- reaction Ru(PhEt)(chd)* + O* → Ru(cyclo[CH2CHCHCHCHCH])(PhEt)* + OH* on Ru(10-15), PhEt: ethylbenzene, chd: 1,3-cyclohexadiene: RPBE//rev-vdW-DF2 (remark: this method puts whole depositions too far uphill; a bond is so stretched that an adsorbate may be little more than its pieces) reaction energy with each species adsorbed separately 0.37 eV
- surface decomposition of Mo(CH2CHCCH2)* to Mo* + CH2CHCCH2* over Mo(110): r²SCAN+rVV10//rev-vdW-DF2 (remark: this method puts whole depositions too far uphill; a bond is so stretched that an adsorbate may be little more than its pieces) reaction energy with each species adsorbed separately -0.37 eV